Calculated properties

At the PBEsol ΔSCF on r²SCAN geometries level, an O atom (bonded to 1 Ta at 1.86 Å and 1 Al at 1.91 Å with an angle of 109°; bonded to the added Ta; 4.1 Å into the amorphous Al2O3 from the electrode's outer plane) at Ta on Al's site (2.4 Å into the amorphous Al2O3 from the electrode's outer plane) in a stack of amorphous Al2O3 between TaN(001) electrodes with 4.8 more O per nm² (remark: atoms' shifts narrowly missed their lab check; one small model of the interface; the stack has a lower, rebuilt form; the oxide's binding energies are probably too high) shows a core-level O 1s binding energy (from the Fermi level, calibrated to one measured line) of 531.12 eV. At the binary-encounter-Bethe (BEB) theory on G0W0 levels//ωB97X-D3(BJ) level, gaseous ScEt2(OH) (name: diethyl(hydroxo)scandium) (remark: not checked against measurements) shows a total electron-impact ionization cross section at 70 eV of 19.1 Å², a total electron-impact ionization cross section at 100 eV of 18.5 Å², a total electron-impact ionization cross section at 200 eV of 14.7 Å², a total electron-impact ionization cross section at 500 eV of 8.60 Å² and a total electron-impact ionization cross section at 1000 eV of 5.21 Å². According to optB88-vdW on rev-vdW-DF2 geometries, an ordered monolayer of the thiol C12H10S (R-SH → RS* + H*, R = biphenyl-4-yl, H* on a surface anion) on clean rutile TiO₂(110) slab (5.23 molecules per nm², 2 per cell) (remark: not checked against measurements; sensitive to the slab's thickness; not every molecule is bonded to the surface; protons moved, so the layer isn't quite the equation's product) has a reaction energy per molecule (from the uncoated surface and the gas, negative if favourable) of -1.37 eV. At the r²SCAN level, Re on Zr's site in HfZrO4 [P21] (an ordered alloy) (remark: the spin is unsure) shows a unpaired electrons (charge -3) of 0.0, a unpaired electrons (charge -5) of 0.0, a local moment on the Re atom (charge +2, in its PAW sphere) of 0.80 μB, a local moment on the Re atom (charge +1, in its PAW sphere) of 1.62 μB, a local moment on the Re atom (charge 0, in its PAW sphere) of 2.47 μB and a local moment on the Re atom (charge -1, in its PAW sphere) of 1.76 μB. At the B3LYP-D4/C-PCM level, the breaking of the Si-O bond in a cluster model of SiO₂, Si(OSiH₃)(OH)₂-OH, on reaction with H₂F₃⁻ in the aqueous phase (3 further explicit waters, etchant at 1 mol/L, associative path) (remark: this method missed its lab check) shows a Gibbs energy rise at 25 °C (between the two points that set ωB97M-V's barrier) of 56.8 kJ/mol. At the r²SCAN molecular dynamics level, the As primary knock-on atom (PKA) in AlAs [F4̄3m] (bonded to 4 Al, 144-atom cell at 0 K, kicked along [0.17 -1 0.01], 48° from pointing at a bonded neighbour, on a line that passes 1.6 Å from the Al atom 4.4 Å ahead) shows a farthest excursion of the struck atom (after a recoil of 6.91 eV) of 1.64 Å, a farthest excursion of the struck atom (after a recoil of 8.29 eV) of 1.92 Å, a farthest excursion of the struck atom (after a recoil of 9.95 eV) of 2.45 Å, a farthest excursion of the struck atom (after a recoil of 11.9 eV) of 3.08 Å, a farthest excursion of the struck atom (after a recoil of 14.3 eV) of 3.71 Å and a farthest excursion of the struck atom (after a recoil of 15.7 eV) of 4.63 Å. According to harmonic transition-state theory on r²SCAN+rVV10//rev-vdW-DF2, the reaction Si2H6* → 2 SiH3* on Si-terminated tetragonal MoSi2(112) precovered with 6.5 Br per nm² (1.24 nm² cell) (remark: the same calculation in rev-vdW-DF2 missed its lab check on clean surfaces' barriers; the surface itself rearranges; the layer rearranges into a higher form than its reference, and a lower one may exist; the layer has a lower arrangement that the search missed; DFT didn't follow the whole path) has a log10 of the backward rate constant in s⁻¹ (300 °C, per site at unit coverages) of -3.2. According to RPBE//rev-vdW-DF2, SiCl₂F₂ adsorbed at the Si-terminated ZrSi₂(021) surface, indexed with c < a < b (remark: the same calculation in rev-vdW-DF2 missed its lab check) has an adsorption energy (negative if bound) of 0.17 eV and a formation energy (against HF(g), SiH4(g), HCl(g) and H2(g)) of -3.51 eV. According to PBEsol, the band of the Ga-N stretch of N bonded to two C and Ga (mixed with the motion of the slab's own bonds; skeletal bend at N bonded to two C and Ga; the lower in wavenumber of 2 such; one mode per cell) at the reacting site after the step SiMe3(NMe2) → SiMe3* + NMe2* on GaAs(110), clean surface (1.4 nm² cell) (remark: the product may have lower forms) has a harmonic wavenumber of 316 cm-1. According to LDA, polar orthorhombic Hf₀.₅Zr₀.₅O₂ (space group 29) with cation-site Ba at 3.12% and compensating O vacancies on 1.56% of the O sublattice (clamped to the polar phase's (111) plane at +1% biaxial strain, in its own lowest orientation, one quasi-random Zr16Hf15BaO63 cell) (remark: not checked against measurements) has an energy relative to the polar Pca21 film of 0.0 meV per formula unit. According to harmonic transition-state theory on optB88-vdW//rev-vdW-DF2, the reaction Rh(EtCp)(cod)* + O* → Rh(cyclo[C(CHCH3)CHCHCHCH])(cod)* + OH* on Rh(111) (cod: 1,5-cyclooctadiene) (remark: the same calculation in rev-vdW-DF2 missed its lab check on barriers; an adsorbate's ring lies on the surface, and has nearly left its metal; the barrier may be too low, as DFT didn't follow the whole path) has a log10 of the backward rate constant in s⁻¹ (300 °C, per site at unit coverages) of -8.2. According to optB88-vdW//rev-vdW-DF2, CH₃(ads) on Ru(0001) at a preadsorbed hfac coverage of 1.3 nm⁻² (1.59 nm² cell, hfac: hexafluoroacetylacetonate) (remark: the same calculation in rev-vdW-DF2 missed its lab check on clean surfaces; the clean surface's cell may differ in width) has a change in adsorption energy from the clean surface (positive if weaker) of -0.12 eV.